DFT results

hexagonal cobalt monosilicide (CoSi) [P6<sub>3</sub>/mmc, no. 194] by LAK (remark: doubtful: it includes the strain energy of another functional's geometry) -> energy relative to the P213 structure 318.4 meV/atom
SrAlSi2 [P-3m1] by SevenNet-l3i5 (machine-learned potential) -> volume 23.1 Å³/atom
tetragonal TlAlSb<sub>2</sub> [I-42d, no. 122] by PBEsol -> shear modulus (Hill average) 21.69 GPa, Young's modulus (Hill average) 55.85 GPa, elastic constant C11 62.90 GPa, elastic constant C12 33.57 GPa, elastic constant C13 34.34 GPa, elastic constant C33 63.73 GPa
tetragonal ZnScMg<sub>2</sub> [P4mm, no. 99] by HSE06 -> density of states within about 0.2 eV of the Fermi level 0.456 states/eV per atom
HfFeIrIn [F-43m] by PBEsol -> elastic constant C44 115.7 GPa, Poisson's ratio (Hill average) 0.292, longitudinal speed of sound in a polycrystal 4.835 km/s, transverse speed of sound in a polycrystal 2.621 km/s, elastic Debye temperature 347.9 K
rhombohedral In<sub>7</sub>P<sub>6</sub>Sb [R3m, no. 160] by r2SCAN -> volume 27.0 Å³/atom
Rh3Pd3Zn3InGa2 [Cmm2] by r2SCAN+SOC -> density of states within about 0.4 eV of the Fermi level 0.328 states/eV per atom, energy of mixing from RhPdZnGa and RhPdZnIn in the P4mm structure 17.32 meV/atom
graphite (C) [P63/mmc], +2% uniaxial strain along [1-100] by r2SCAN+rVV10 -> lowest optical phonon at the zone centre (negative if imaginary) 45.66 cm⁻¹